{"compound": "aminated m-HfO2(001) (3.8 μ-NH2 and 3.8 μ-OH per nm²)", "system": "RuO4 adsorbed, 1.06 nm² cell, gas at 10 Pa", "method": "transition-state theory on r²SCAN+rVV10", "remark": "not checked against measurements; includes a rearrangement of the surface; the slab has a lower form", "log10 of the equilibrium fractional coverage by the intact molecule, ignoring reactions (250 °C)": -4.9}
{"compound": "amorphous SiO2 film surface with an areal OH density of 4.1/nm²", "system": "bis(cyclopentadienyl)nickel adsorbed on a full inhibitor layer of (dimethylamino)trimethylsilane (bound by SiMe3(NMe2) + H* → SiC3H9* + C2H7N; 2.8 per nm²), 1.45 nm² cell, gas at 10 Pa", "method": "transition-state theory on HSE06-D3(BJ)//r²SCAN+rVV10", "remark": "not checked against measurements; one patch of a glass that a learned potential made; the slab has a lower form; with estimated vibrations", "log10 of the equilibrium fractional coverage by the intact molecule, ignoring reactions (250 °C)": -7.5}